Simulation summary

| compound | symmetry | system | method | remark | result |
|---|---|---|---|---|---|
| 3C-SiC | F-43m | Hf on C's site, charge +2, Hf relaxed off the site, like an interstitial beside a vacancy, no free-carrier scattering, 1e20 defects/cm³ | r²SCAN + T-matrix and Boltzmann transport | this method missed its lab check on dopants that give free carriers; the defect's scattering is probably a little low; may not be converged in the phonon mesh | lattice thermal conductivity κ_L at 300 K for a boundary mean free path of 20 nm 22.9 W/m·K; lattice thermal conductivity κ_L at 300 K for a boundary mean free path of 100 nm 39.3 W/m·K; lattice thermal conductivity κ_L at 300 K for a boundary mean free path of 1000 nm 53.8 W/m·K |
| w-aluminium nitride | - | carbon in an interstitial position, charge +2, defect conc. 1E20 cm-3, w/o free-carrier scattering | PBEsol (partly with r²SCAN force constants) + T-matrix and Boltzmann transport | the same calculation in r2SCAN missed its lab check on dopants that give free carriers; the defect's scattering is probably a little low; from a small supercell, whose images affect the defect strongly | κ_L (⊥ c, 300 K) 114 W/m·K; lattice thermal conductivity along the c axis at 300 K 116 W/m·K |
| sapphire (aluminum(III) oxide) | - | copper in an interstitial position, charge state +1, free-carrier scattering neglected, directionally averaged | r²SCAN + T-matrix and Boltzmann transport | this method missed its lab check on dopants that give free carriers; the defect's scattering is probably a little low; rough, as an atom is too loosely held to be harmonic | κ_L at 300 K with 1 × 10¹⁷ defects/cm³ 39.5 W/m·K; k_L (300 K, defect conc. 1e18 cm⁻³) 39.4 W/m·K; lattice thermal conductivity (LTC) with 1 × 10^19 defects/cm^3 at T = 300 K 38.0 W/m·K; lattice contribution to the thermal conductivity at 300 K with 1 × 10²⁰ defects per cm³ 30.0 W/m·K; k_L (300 K, defect conc. 1e21 cm⁻³) 14.6 W/m·K |
| zinc-blende gallium monoarsenide | No. 216 | zinc at the gallium position, charge -1, defect conc. 1E20 cm-3, w/o free-carrier scattering | r²SCAN + T-matrix and Boltzmann transport | this method missed its lab check on dopants that give free carriers; the change in the bonds probably reaches beyond the atoms calculated | κ_lat at 300 K with the defects modeled as pure mass disorder 42.5 W/m·K |
| rhombohedral IGZO | No. 160 | hydrogen in an interstitial position, ordered structure, charge state +1, phonon-carrier scattering neglected, defect concentration 1×10²⁰ cm⁻³, directionally averaged | PBEsol (partly with r²SCAN force constants) + T-matrix and Boltzmann transport | the same calculation in r2SCAN missed its lab check on dopants that give free carriers; the defect's scattering is probably a little low; the real, disordered material conducts heat much less well; rough, as an atom is too loosely held to be harmonic | κ_L (300 K, massless defect, IFC perturbation only) 16.9 W/m·K |
| β-gallium sesquioxide | No. 12 | selenium at the oxygen position, threefold-coordinated O site (two octahedral Ga neighbors), neutral charge state, defect concentration 1×10²⁰ cm⁻³, lattice parameters b < c < a | HSE06 (partly with r²SCAN force constants) + T-matrix and Boltzmann transport | the same calculation in r2SCAN missed its lab check | a-axis phonon thermal conductivity at 300 K 11.1 W/m·K; phonon thermal conductivity in the b direction at 300 K 16.7 W/m·K; lattice thermal conductivity perpendicular to the ab plane at 300 K 14.9 W/m·K |
| zinc-blende InP | F-43m | Sb on In's site, neutral | HSE06 (partly with r²SCAN force constants) + T-matrix and Boltzmann transport | the same calculation in r2SCAN missed its lab check; from a small supercell, whose images affect the defect strongly; the force constants are rough | κ_L at 300 K with 1 × 10¹⁷ defects/cm³ 68.8 W/m·K; k_L (300 K, defect conc. 1e18 cm⁻³) 56.7 W/m·K; lattice thermal conductivity (LTC) with 1 × 10^19 defects/cm^3 at T = 300 K 36.9 W/m·K; lattice contribution to the thermal conductivity at 300 K with 1 × 10²⁰ defects per cm³ 18.3 W/m·K; k_L (300 K, defect conc. 1e21 cm⁻³) 6.10 W/m·K |
| c-boron monoarsenide | - | carbon at the arsenic position, charge -1, defect conc. 1E20 cm-3, w/o free-carrier scattering | HSE06 (partly with r²SCAN force constants) + T-matrix and Boltzmann transport | the same calculation in r2SCAN missed its lab check on dopants that give free carriers; from a small supercell, whose images affect the defect strongly | κ_lat at 300 K with the defects modeled as pure mass disorder 241 W/m·K; lattice thermal conductivity at 300 K with defect scattering from force-constant changes only 375 W/m·K |